Computed values

| compound | symmetry | system | theory | result | experimental value |
|---|---|---|---|---|---|
| LuAlO₃ | #74 | +1.5% shear strain between [100] and [010] | SCAN | calculated smallest direct gap 5.075 eV | - |
| GaAs | - | on the lattice of GaP | MACE-MPA-0+D3(BJ) (machine-learned potential) | longitudinal speed of sound in a polycrystal 5.242 km/s; transverse speed of sound in a polycrystal 2.390 km/s; elastic Debye temperature 294.4 K | unstrained GaAs (F-43m): longitudinal speed of sound = 5.12 km/s, transverse speed of sound = 3.35 km/s (300 K); unstrained GaAs (cubic, F-43m): Debye temperature = 345 K (300 K) |